DFT results

We ran SOGGA on MoP (molybdenum monophosphide) (P3m1) and found that its density of states within about 0.4 eV of the Fermi level is 0.415 states/eV per atom.

When a neutral Au-on-vanadium antisite defect (Au(V)) in VAu6Ag (P4/mmm) (32-atom cell) is calculated with r²SCAN, the density of states within about 0.4 eV of the Fermi level is 0.472 states/eV per atom, the spin polarisation near the Fermi level is 7.57 %, the net spin moment of the cell is 3.39 μB and the largest spin moment on one atom is 2.718 μB.